Calculations on a Ga atom (bonded to 5 O; to 4 O without the defect; 3.70 Å from the defect) at an O vacancy (charge +2; the missing O was bonded to 1 In and 2 Ga; nearest metals Ga at 1.7 Å, Ga at 2.1 Å, In at 2.8 Å, Zn at 3.0 Å and Ga at 3.4 Å) in amorphous InGaZnO_x (In/Ga/Zn molar ratio 1/4/1) with HSE06 on r²SCAN geometries (remark: such values missed their lab check; a learned potential made the glass) yield a gallium-71 quadrupolar coupling C_Q of -9.1 MHz.
Calculations on H/fcc Ir(100) (ordered, one H atom per 1×1 cell) (primitive in-plane cell) with DFT-r2SCAN (remark: the layer's order was imposed) yield a mean Ir–H bond distance across the interface between added atoms and substrate of 1.78 Å.
With r²SCAN-D4//ωB97X-D3(BJ), we obtain for the gas-phase dissociative electron attachment e⁻ + InFBr → InF + Br⁻ (remark: not checked against measurements) a thermochemical threshold at 0 K of -1.83 eV.
Calculations on Cl-substituted β-Si3N4(0001) (rearranged, initially clean, 2.0 N replaced per nm², 3 Cl per replaced N) (lateral cell area of 1.50 nm²) with HSE06//r²SCAN+rVV10 (remark: a rebuilt layer, which a real surface needn't reach) yield a vacuum-level shift ΔE_vac from the unmodified surface, with the slab-interior potential as reference of 0.40 eV.
Calculations on Gd(Zr) substitutional point defect at the 180° domain wall with (010) wall plane in FE orthorhombic Pca2_1 ZrO2 (DW type: tetragonal pattern conserved with no polar-layer offset, charge: -1, defect position in nonpolar parent cell: (0, 0, 0), DW area per defect: 54 Å²) with r²SCAN+rVV10 (remark: not checked against measurements; the wall slides freely from some places; uncorrected for its images' field, which can attract the wall) yield a binding energy of the defect to the domain wall, positive for attraction of 0.177 eV.
Calculations on a Ga atom (neighbours O at 1.82, 1.84 and 1.86 Å; H at 1.67 Å; nearest metal Zn at 2.96 Å; 1.67 Å from the defect) at an O vacancy holding one H (charge -1; as H on metal; the missing O was bonded to 1 In, 1 Ga and 2 Zn; nearest metals Ga at 1.9 Å, Zn at 2.0 Å, Zn at 2.3 Å, In at 2.9 Å and Zn at 3.5 Å) in amorphous InGaZnO_x (In/Ga/Zn molar ratio 1/3/6) with LAK ΔSCF on r²SCAN geometries (remark: not checked against measurements; a learned potential made the glass; it may ionize in a larger cell; metals trap two of the electrons, and in HSE06 such forms are almost never as stable as charge +1; without the cell's charged background, about 0.2 eV higher per unit of positive charge) yield an E_B(Ga 2p) − ⟨E_B(Ga 2p, defect-free film)⟩ of 0.33 eV.
With transition-state theory on r²SCAN+rVV10, we obtain for the reaction Si3H8(g) + H* → Si2H5* + SiH4(g) (exchange with a surface group; the molecule's Si atom gives one of its own H atoms to the leaving group, and takes the surface's) at a surface Si atom at a step's edge on Si(001)-(2×1):H with non-rebonded SB steps (4.73 nm² slab cell) (remark: not checked against measurements) a common logarithm of the rate constant in s⁻¹ for the adsorbed reactant to cross the barrier at 800 °C of 4.5 and a common logarithm of the rate constant in s⁻¹ for the adsorbed reactant to cross the barrier at 1000 °C of 5.7.
Calculations on a substrate-free Hf0.5Zr0.5O2 film 6 cation layers thick, cut parallel to the (100) plane of the antipolar Pbca crystal (bare slab biaxially strained by -3%, Hf and Zr on alternating cation planes, indices based on a 10.0 × 5.2 × 5.1 Å unit cell) with r²SCAN+rVV10 (remark: not checked against measurements; it may have no barrier to the lower form; only metastable) yield an average bond length in cation layer 1 from the surface (averaged over both surfaces) of 2.049 Å, an average bond length in cation layer 2 from the surface (averaged over both surfaces) of 2.088 Å and an average bond length in cation layer 3 from the surface (averaged over both surfaces) of 2.127 Å.